[DFT (r2SCAN)] monoclinic HfO2 in P2_1/c, point defect Mo_Hf, lowest formation energy configuration for each q (remark: not checked against measurements): (0/-1) thermodynamic transition level above the valence band edge = 3.30 eV, linear pressure coefficient of ε(0/-1) − E_VBM = 38 meV/GPa, linear pressure coefficient of E_CBM − ε(0/-1) = -33 meV/GPa
[DD-r2SCAN] β-Si3N4, point defect C_N, lowest formation energy configuration for each q (remark: its two charges lie on unlike sites or axes; not checked against measurements): (0/-1) thermodynamic transition level above the valence band edge = 2.69 eV, linear pressure coefficient of ε(0/-1) − E_VBM = -3 meV/GPa, linear pressure coefficient of E_CBM − ε(0/-1) = 17 meV/GPa
[hybrid DFT (HSE06)] 3R-MoS2 in R3m, point defect Cl_i (remark: a lower state may be missing; this method missed its lab check): (+1/-1) thermodynamic transition level above the valence band edge = 0.69 eV, (+1/-1) thermodynamic transition level below the conduction band edge = 0.65 eV
[rev-vdW-DF2] Pt substitutional at the W site of freestanding single-layer 2H-WSe2 (remark: such values missed their lab check): (-1/-2) thermodynamic transition level above the valence band edge = 1.98 eV, (-1/-2) thermodynamic transition level below the conduction band edge = -0.38 eV, charge-state transition energy E(-1/-2) on the absolute vacuum scale = -3.34 eV
[r2SCAN with HSE06 band edges + a polaron self-interaction correction] ordered Hf0.5Zr0.5O2 in P2_1, point defect Y_Zr, ordered alloy (remark: a charge may not be stable; less sure for a partly filled d or f shell; the host's gap may be too narrow; the carriers probably lie mostly on the host's atoms; this method missed its lab check): (0/-1) thermodynamic transition level above the valence band edge = 0.76 eV, (0/-1) thermodynamic transition level below the conduction band edge = 4.94 eV
[HISS] 4H-SiC in P6_3mc, point defect Mg_Si, at the k site of Si, total magnetic moment 1 μ_B for q = -1 and 0 μ_B for q = -2 (remark: this method missed its lab check): (-1/-2) thermodynamic transition level above the valence band edge = 1.42 eV, (-1/-2) thermodynamic transition level below the conduction band edge = 2.26 eV
[r2SCAN+rVV10 with HSE06 band edges] 2H-WS2 in P6_3/mmc, point defect K_W (remark: not converged with the cell's size; a charge may not be stable; a lower state may be missing): (-2/-3) thermodynamic transition level above the valence band edge = 1.52 eV, (-2/-3) thermodynamic transition level below the conduction band edge = 0.06 eV
[HISS] InGaZnO4 in P2/m, Mg_Zn-V_O complex, no cation disorder, O site with first shell of 3 In + 1 Zn at mean distance 2.12 Å, net spin moment 0 μB in charge state +2 and 1 μB in charge state +1 (remark: one charge is never the lowest (negative U); the pair isn't bound at some charges; this method missed its lab check): (+2/+1) thermodynamic transition level above the valence band edge = 3.32 eV, (+2/+1) thermodynamic transition level below the conduction band edge = 0.72 eV
[hybrid DFT (HSE06)] 2H-MoSe2, point defect P_Se (remark: may be too deep; not checked against measurements): (0/-1) thermodynamic transition level above the valence band edge = 0.25 eV, (0/-1) thermodynamic transition level below the conduction band edge = 1.16 eV